Simulation summary

According to rev-vdW-DF2, subsurface interstitial H under the Cu(100) surface (the most weakly bound atom of an adsorbed layer of 10.2 H atoms/nm² (6 per cell), with the others left on the surface, most stable site 2.15 to 4.3 Å deep) (remark: metastable, as a structure with another adatom moved lies lower) has a Δr_max of the host atoms (due to all H in the cell) of 0.17 angstrom and a H-induced host strain energy (supercell total for all H atoms) of 0.24 eV. According to rev-vdW-DF2, the transition state for diffusion of O into the Si-terminated C49-TiSi2(021) surface (axes a < c < b, the most weakly bound atom of an adsorbed layer of 4.9 O atoms/nm² (4 per cell), with the others left on the surface, between its most stable site up to 2.37 Å deep and that 2.37 to 4.73 Å deep) (remark: the real surface would probably be partly covered by its own adatoms) has a Δr_max of the host atoms (due to all O in the cell) of 0.38 angstrom and an O-induced host strain energy (supercell total for all O atoms) of 2.20 eV.